{"compound": "Pca2_1 Hf0.5Zr0.5O2 (111) slab in vacuum (6 cation layers)", "system": "polar axis c, Hf and Zr in alternate planes, with 1 × (OH⁻ added on the positive face and H⁺ added on the negative face), doped with 2 Gd for Hf and 1 O vacancy per 45 Å² cell, dopants in the outermost cation layer at the polarization's positive face", "method": "PBEsol on r²SCAN+rVV10 geometries", "remark": "not checked against measurements; includes a lasting rearrangement of the host; sensitive to the arrangement of H", "change on doping in the vacuum-level step (polarization's positive face minus polarization's negative face) [eV]": -0.88}
{"compound": "pristine (10-10) face of GaN", "system": "ordered monolayer of the phosphonic acid C11H23O3P (R-PO(OH)2 → RPO3H* + H*, R = undec-10-enyl, H* on a surface anion), 2.43 molecules/nm², 2 per cell", "method": "rev-vdW-DF2", "remark": "this kind of calculation missed its lab check; such changes were mostly too negative; protons moved, so the layer isn't quite the equation's product", "change in work function on coating (the step in the vacuum level, with no band bending) [eV]": 0.93}
{"compound": "the reaction Mo(CH3)Cl4* + H* → MoCl4* + CH4* on Mo(111)", "method": "rev-vdW-DF2", "remark": "this method puts whole depositions too far uphill", "reaction energy (each species adsorbed separately) [eV]": 0.45}
{"compound": "uncovered (0001) surface of the hexagonal phase of La2O3", "system": "ordered monolayer of the phosphonic acid C6H7O3P (R-PO(OH)2 → RPO3H* + H*, R = phenyl, H* on a surface anion)", "method": "BEEF-vdW on rev-vdW-DF2 geometries", "remark": "this kind of calculation missed its lab check; at one density or more, protons moved, so the layer isn't quite the equation's product; at one density or more, includes a rearrangement of the surface", "packing density with the lowest energy per molecule (out of 2.99, 3.74 and 4.99) [molecules/nm²]": 2.99}
{"compound": "Ru2Si", "space_group": "Pnma, #62", "system": "unsupported 0.2-nm-thick nanosheet with (010) faces, made, 1-atomic-layer slab, [001] transport direction, 300 K", "method": "PBEsol on rescaled r²SCAN geometries", "remark": "not checked against measurements", "ballistic conductance per width [G₀/nm]": 1.81, "ballistic conductance per cross-sectional area [×10¹⁵ S/m²]": 0.704, "ratio to the bulk's ballistic conductance per area": 1.29, "ratio to the bulk's conductivity (at the same constant relaxation time)": 1.17, "share of the ballistic conductance in the majority spin channel [%]": 54}
{"compound": "AlN", "system": "Y(Al)-V(N) associate, charge +3, atom: Y with 4 N at 2.14 to 2.83 Å, part of the defect", "method": "HSE06 ΔSCF on r²SCAN geometries", "remark": "such values missed their lab check, which had only other elements", "core-level Y 3d binding-energy shift (relative to Y on Al's site at charge 0) [eV]": 2.78}
{"compound": "gaseous Sb(NEtMe)2(OH)", "system": "name: bis(ethylmethylamido)(hydroxo)antimony", "method": "ωB97X-D3(BJ)", "shortest Sb-N distance (center to ligand) [Å]": 1.992, "longest Sb-N distance (center to ligand) [Å]": 2.027, "Sb-O distance [Å]": 1.964, "N-Sb-N angle [degrees]": 93, "smallest N-Sb-O angle [degrees]": 92, "largest N-Sb-O angle [degrees]": 103}
{"compound": "NTa2", "space_group": "P-3m1, #164", "system": "unsupported 1.96-nm-thick nanosheet with (0001) faces, made, 12 atomic layers thick, Ta surface and N subsurface layers on each side, 1.26 Å apart before relaxation", "method": "r2SCAN", "relaxed interlayer spacing (layers 1 and 2 from the top) [Å]": 1.236, "relaxed interlayer spacing (layers 2 and 3 from the top) [Å]": 1.231, "relaxed interlayer spacing (layers 3 and 4 from the top) [Å]": 2.370}
{"compound": "SiHI2 adsorbed on Si-terminated IrSi(011) (axes b < a < c) precovered with 2.5 CH2CHCH2 per nm²", "system": "surface cell area 1.57 nm²", "method": "rev-vdW-DF2", "remark": "this method missed its lab check on clean surfaces; the layer rearranges into a higher form than its reference, and a lower one may exist; an adsorbed state may be short-lived", "change in adsorption energy from the clean surface (positive if weaker) [eV]": 0.50}
{"compound": "CCHCHCHCCHCHC adsorbed on Pt(111)", "method": "RPBE//rev-vdW-DF2", "remark": "the same calculation in rev-vdW-DF2 missed its lab check", "formation energy (against CH4(g) and H2(g)) [eV]": 11.35}
{"compound": "an adatom of N on free-standing monolayer MoSi2N4", "method": "HSE06", "highest stable charge [e]": 1, "lowest stable charge [e]": -1}
{"compound": "C-type O3Y2", "system": "Si(Y)-Zr(Y) associate, charge +1, spin 1/2, on the Y site with 6 O at a mean 2.28 Å and the Y site with 6 O at a mean 2.28 Å, about C1 symmetry, nucleus: O with 1 Zr at 2.14 Å and 3 Y at 2.29 to 2.36 Å, 2.14 Å from the atom with the most spin", "method": "r²SCAN on HSE06 geometries", "remark": "this charge is never the stable one", "quadrupole coupling eQVzz/h of ¹⁷O [MHz]": -1.20, "net spin on the atom (in its Voronoi cell) [electrons]": 0.023}